Zr₂RuRh (P4/mmm, tetragonal) / r2SCAN meta-GGA / absorption cross section per unit volume of a small sphere in water from 400 to 700 nm: 13 μm²/μm³ / absorption cross section per unit volume of a small sphere in water from 700 to 1350 nm: 6.7 μm²/μm³
Mg₅Sn₆ (Immm, orthorhombic) / r2SCAN meta-GGA / unscreened plasma frequency: 8.05 eV / Fermi-surface rms average of vF: 12.4 ×10⁵ m/s / ρλ: 9.86 ×10⁻¹⁶ Ω m² / lowest Drude plasma frequency: 7.46 eV / plasma frequency along the direction where it is highest: 8.35 eV / ρ0λ along the best axis: 9.21 ×10⁻¹⁶ Ω m²
Bi₂MnScO₆ (C2/c, monoclinic) / r²SCAN+U / rate of change of the band gap with pressure: -12.3 meV/GPa / calculated derivative of the band gap with respect to ln V: 1.11 eV / calculated hydrostatic deformation potential of the lowest direct gap (dE/d ln V): 0.42 eV / log-log slope of magnetic moment versus volume: 0.21 / bulk modulus under hydrostatic loading: 90.5 GPa
PuTa4S8 (C2/m) / r2SCAN meta-GGA / mean atomic volume: 21.3 Å³/atom
La₂SnSi₂ (P4/mbm, tetragonal) / r2SCAN meta-GGA / mean atomic volume: 25.7 Å³/atom
Lu₃Cu₃Ga₈ (Immm, orthorhombic) / r2SCAN meta-GGA / average Bader volume of Lu: 15.2 Å3 / average Bader volume of Cu: 14.4 Å3 / average Bader volume of Ga: 18.0 Å3
KTlPbS₂ (C2/m, monoclinic) / r²SCAN+SOC / energy separation of the spin-split valence bands: 0.00 meV / VB spin-splitting coefficient α: 0.00 eV Å / spin-orbit-induced spin splitting in the conduction band: 0.00 meV / CB spin-splitting coefficient α: 0.00 eV Å
Hf₃Zr₃AlSb₂ (P-62m, hexagonal) / r2SCAN meta-GGA / reflectance at a wavelength of 450 nm: 43 % / reflectance at a wavelength of 550 nm: 50 % / reflectance at a wavelength of 633 nm: 59 % / reflectance at a wavelength of 650 nm: 59 %
Zr₄GaSnN₂ (P-6m2, hexagonal) / r2SCAN meta-GGA / calculated E_gap: 0.00 eV
Mg₃CuAu₆ (P2₁/m, monoclinic) / r2SCAN meta-GGA / partial DOS of Cu 3d states at EF per eV and Cu atom: 0.083 / partial DOS of Au 5d states at EF per eV and Au atom: 0.057
CaRh₄Ga₈ (I4/mmm, tetragonal) / r2SCAN meta-GGA / enthalpy of formation: -0.59 eV/atom
L10 MnGa / r2SCAN meta-GGA / magnetization M: 0.00 μB/atom
K₃NbTe₄ (I-43m, cubic) / r²SCAN+rVV10 / splitting of the top two valence bands: 0.00 eV
Zr5Ga2Si2 (Cmce) / r2SCAN meta-GGA / unscreened plasma frequency: 2.56 eV / Fermi-surface rms average of vF: 2.82 ×10⁵ m/s / ρλ: 22.9 ×10⁻¹⁶ Ω m² / lowest Drude plasma frequency: 1.62 eV / plasma frequency along the direction where it is highest: 3.04 eV / ρ0λ along the best axis: 16.8 ×10⁻¹⁶ Ω m²
AuIrSe2 (R-3m) / r2SCAN meta-GGA / average Au Bader charge: 0.03 e / average Ir Bader charge: 0.29 e / average Se Bader charge: -0.16 e
Rb₃ThF₇ (Cm, monoclinic) / r2SCAN meta-GGA / ΔE_hull: 26 meV/atom / cohesive energy: 4.97 eV/atom / ρ_calc: 4.26 g/cm^3 / formation energy with SOC: -3.672 eV/atom